## Pu3K3TeS8 (space group R-3m)
r2SCAN+rVV10 results
sizes of spin moments (with spin-orbit coupling, Pu): 4.55 μB
net spin moment (with spin-orbit coupling): 14.55 μB per formula unit

## cesium rubidium plutonium fluoride (Cs2RbPuF6) (space group Fm-3m)
r²SCAN results
sizes of spin moments (with spin-orbit coupling, Pu): 4.19 μB
net spin moment (with spin-orbit coupling): 4.86 μB per formula unit

## Ni-Ir compound Ni24Ir5 (space group I-43m)
r²SCAN results
sizes of spin moments (with spin-orbit coupling, Ni): 0.84 μB
sizes of spin moments (with spin-orbit coupling, Ir): 0.84 μB
net spin moment (with spin-orbit coupling): 22.94 μB per formula unit

## potassium bismuth plutonium sulfide (K3Bi2PuS6) (space group C2/m)
r2SCAN+rVV10 results
sizes of spin moments (with spin-orbit coupling, Pu): 4.57 μB

## Ni2ZrSnO6 (space group R3)
r2SCAN+U results
sizes of spin moments (with spin-orbit coupling, Ni): 1.68 μB

## mercury uranium chloride (HgUCl5) (space group Imma)
r2SCAN+rVV10 results
sizes of spin moments (with spin-orbit coupling, U): 1.03 μB

## KLiUBr6 (space group P-31c)
r2SCAN+U results
sizes of spin moments (with spin-orbit coupling, U): 1.85 μB
net spin moment (with spin-orbit coupling): 1.90 μB per formula unit

## yttrium americium oxide (YAm4O9) (space group Imm2)
r²SCAN results
sizes of spin moments (with spin-orbit coupling, Am): 4.68 μB
net spin moment (with spin-orbit coupling): 20.36 μB per formula unit

## Fe-Ni-Au compound Fe2Ni9Au (space group P4/mmm)
r²SCAN results
sizes of spin moments (with spin-orbit coupling, Fe): 3.13 μB
net spin moment (with spin-orbit coupling): 12.10 μB per formula unit

## cesium mercury ruthenium chloride (CsHgRuCl6) (space group P312)
r2SCAN+rVV10 results
sizes of spin moments (with spin-orbit coupling, Ru): 0.70 μB

## copper gold fluoride (Cu2AuF6) (space group C2/c)
r2SCAN+U results
sizes of spin moments (with spin-orbit coupling, Cu): 0.74 μB
sizes of spin moments (with spin-orbit coupling, Au): 0.50 μB

## W-Co compound WCo3 (space group I4/mmm)
r²SCAN results
sizes of spin moments (with spin-orbit coupling, W): 0.18 μB
net spin moment (with spin-orbit coupling): 2.16 μB per formula unit

## thallium silver copper fluoride (Tl2AgCuF8) (space group P-1)
r2SCAN+U results
sizes of spin moments (with spin-orbit coupling, Cu): 0.76 μB

## rubidium barium neptunium oxide (RbBa2NpO5) (space group Immm)
r2SCAN+U results
sizes of spin moments (with spin-orbit coupling, Np): 1.72 μB

## cesium neptunium iodide (CsNpI6) (space group R-3m)
r2SCAN+rVV10 results
sizes of spin moments (with spin-orbit coupling, Np): 2.84 μB
net spin moment (with spin-orbit coupling): 2.10 μB per formula unit

## CeRb3Sb2Te6 (space group C2/m)
r2SCAN+rVV10 results
sizes of spin moments (with spin-orbit coupling, Ce): 1.01 μB
net spin moment (with spin-orbit coupling): 0.99 μB per formula unit

## thallium iron plutonium oxide (TlFePuO6) (space group C2/c)
r2SCAN+U results
sizes of spin moments (with spin-orbit coupling, Fe): 3.92 μB
sizes of spin moments (with spin-orbit coupling, Pu): 1.88 μB

## strontium neptunium bromide (SrNpBr6) (space group R-3)
r2SCAN+U results
sizes of spin moments (with spin-orbit coupling, Np): 2.84 μB
net spin moment (with spin-orbit coupling): 2.88 μB per formula unit

## lithium manganese tin oxide (Li2MnSn3O8) (space group R-3m)
r2SCAN+U results
sizes of spin moments (with spin-orbit coupling, Mn): 4.27 μB

## Ba6CmO8 (space group Fm-3m)
r²SCAN results
sizes of spin moments (with spin-orbit coupling, Cm): 5.35 μB
net spin moment (with spin-orbit coupling): 5.82 μB per formula unit

## gadolinium bismuth rhodium oxide (Gd3BiRh4O14) (space group R-3m)
r²SCAN results
sizes of spin moments (with spin-orbit coupling, Gd): 6.80 μB
net spin moment (with spin-orbit coupling): 23.11 μB per formula unit

## lithium cadmium tungsten fluoride (LiCdWF8) (space group I-4)
r2SCAN+U results
sizes of spin moments (with spin-orbit coupling, W): 0.50 μB
net spin moment (with spin-orbit coupling): 0.99 μB per formula unit

## WMnRu2 (space group Fm-3m)
r²SCAN results
sizes of spin moments (with spin-orbit coupling, Mn): 3.87 μB
sizes of spin moments (with spin-orbit coupling, Ru): 0.41 μB
net spin moment (with spin-orbit coupling): 4.76 μB per formula unit

## sodium barium uranium selenide (Na3Ba2USe6) (space group C2/m)
r2SCAN+rVV10 results
sizes of spin moments (with spin-orbit coupling, U): 1.22 μB